Simulation summary

Q: What does hybrid DFT (HSE06) give for Al2Nb3N (P4132, no. 213) (r2SCAN-optimized geometry)?
A: The ballistic conductance per area (across the (001) plane) is 0.169 ×10¹⁵ S/m², the ballistic conductance per area (across the (110) plane) is 0.173 ×10¹⁵ S/m² and the ballistic conductance per area (across the (111) plane) is 0.175 ×10¹⁵ S/m².

Task: estimate the CCSD(T)//ωB97X-D3(BJ) result for the gas-phase dissociation SnOCl2 → SnCl2 + O (remark: not checked against measurements).
Answer: bond dissociation energy at 0 K 2.38 eV

Q: What does LAK + Boltzmann transport with a constant mean free path give for Bi3In5 (I4/mcm, no. 140) (r2SCAN-optimized geometry) (remark: the same calculation in r2SCAN missed its lab check; without dispersion, so weakly bound layers or chains may lie too far apart; a component's sign depends on the scattering that is assumed; may not be converged)?
A: The ordinary weak-field Hall coefficient at 295 K (negative if electron-like) (field along a) is -4.58 ×10⁻¹⁰ m³/C, the ordinary weak-field Hall coefficient at 295 K (negative if electron-like) (field along c) is -0.766 ×10⁻¹⁰ m³/C and the ordinary weak-field Hall coefficient at 295 K (negative if electron-like) (averaged over directions) is -3.31 ×10⁻¹⁰ m³/C.

Task: estimate the LDA on r2SCAN+rVV10 geometries result for a free-standing (011) film of 8 cation layers cut from non-polar orthorhombic (Pbcn) ZrO2 (indexed on a 5.0 × 5.6 × 5.2 Å cell, with 3 H2O taken up on each face per 38 Å² cell) (remark: the same calculation in r2SCAN+rVV10 missed its lab check; the Pbcn crystal isn't quite a minimum).
Answer: surface energy (mean of both faces, relative to the crystal and free H2O at 0 K) -0.45 J/m2